Ag2CsBr3 (space group Cmcm, #63), S_Br center (4-fold site), 1 in every 12 substituted by r2SCAN meta-GGA → total magnetization of the cell 0.999 μB, max. atomic spin moment ms 0.278 μB
Al2Mo4WTa(11-20) surface (space group R-3m, #166), thickness t = 11.1 Å by PET-MAD-S 1.6 (machine-learned potential) → surface energy σ 2.5 J/m²
FeCr4Nb5 (space group P4/mmm, #123) by PET-OMat-S (machine-learned potential) → single-crystal elastic constant C44 31.20 GPa, Hill-averaged Poisson ratio 0.381, speed of sound (longitudinal, polycrystalline) 5.632 km s⁻¹, transverse elastic wave velocity in the polycrystal 2.472 km s⁻¹, θD from the mean sound velocity 338.2 K
PdIr2Zr (space group P4/mmm, #123) by r2SCAN-L → DOS within ~0.4 eV of EF 0.710 states/eV per atom
SnAg2Pd3 (space group P2/m, #10), In_Pd center (next to 6 Ag, 4 Pd and 2 Sn), 1 in every 12 substituted by vdW-DF2 (remark: doubtful: it includes the strain energy of another functional's geometry) → substitutional energy 0.7 eV
Sn2Ni(010) surface (space group Pnma, #62), thickness t = 6.0 Å by r2SCAN+rVV10 → surface energy σ 0.9 J/m²
W3NbS3Se5 (space group Pm, #6) by DFT-LDA → DOS within ~0.4 eV of EF 0.270 states/eV per atom
Cu2YCaGe2(11-20) surface (space group P-3m1, #164), thickness t = 4.2 Å by HSE06 hybrid DFT → DOS within ~0.2 eV of EF 0.351 states/eV per atom
Ga3NiMg2 (space group Cmcm, #63) by vdW-DF2 → DOS within ~0.4 eV of EF 0.347 states/eV per atom
lanthanum sulfide (La2S3) (space group C2/m, #12), Bi_S center (site 2 of 2), 16.7% Bi doping by DFT-LDA (remark: doubtful) → computed widest gap in the density of states around EF 0.410 eV; vs lab value: undoped La2S3 (phase not stated): band gap 2.8 eV
Cu2SrO3 (space group Cmmm, #65) by LDA+U → DOS within ~0.4 eV of EF 0.302 states/eV per atom
Ga2RhSc3(110) surface (space group P4/mmm, #123), thickness t = 9.3 Å by HSE06 hybrid DFT → DOS within ~0.2 eV of EF 0.517 states/eV per atom
MnRuSr4O8 (space group Cmmm, #65), S_O center (next to 1 Mn), 1 in every 16 substituted by r2SCAN meta-GGA (remark: not the ground state; doubtful) → substitutional energy 2.4 eV
ZnSrLiF6 (space group P312, #149) by rev-vdW-DF2 → DOS within ~0.4 eV of EF 0.636 states/eV per atom
Sn2Au2CuAg(110) surface (space group Cmme, #67), thickness t = 10.6 Å by PET-OMat-S (machine-learned potential) → surface energy σ 0.5 J/m²
Nb2TiZr2N5 (space group I4mm, #107), C_N center (next to 2 Nb and 4 Zr), 1 in every 25 substituted by HSE06 hybrid DFT (remark: doubtful: it includes the strain energy of another functional's geometry) → substitutional energy 1.2 eV
ZnZrSc2(110) surface (space group P4/mmm, #123), thickness t = 4.5 Å by GGA-PBEsol → WF 3.6 eV
W3Ta2S8Se2 (space group Cm, #8), freestanding sheet, 1 monolayer by rVV10 → E_vac − E_CBM 5.6 eV
AlYGe2O7 (space group C2, #5), neutral Ge_i center, 33 atoms/cell by evGW0@r2SCAN → computed widest gap in the density of states around EF 4.379 eV, computed electronic gap between occupied and empty levels 4.379 eV
zinc silicate-II, Re_Si center, 1 in every 4 substituted by r2SCAN meta-GGA (remark: doubtful) → substitutional energy 7.8 eV
BaSr2Ti3O9 (space group P-3m1), neutral Ti vacancy (site 1 of 2), 30-atom cell by r2SCAN meta-GGA → average outward breathing displacement of the defect's nearest neighbours 0.180 Å, maximum displacement of a host atom from its unrelaxed position 0.229 Å
Zn4Sc5La(101) surface (space group P4/mmm, #123), thickness t = 6.5 Å by GGA-PBEsol → WF 3.5 eV
C40 chromium disilicide (space group P6222, #180), Cl_Si center, 1 in every 18 substituted by GGA-PBEsol → total magnetization of the cell 0.968 μB, max. atomic spin moment ms 0.547 μB
TaYN2O(010) surface (space group Pmc21, #26), thickness t = 18.4 Å by HSE06 hybrid DFT → surface energy σ 0.9 J/m²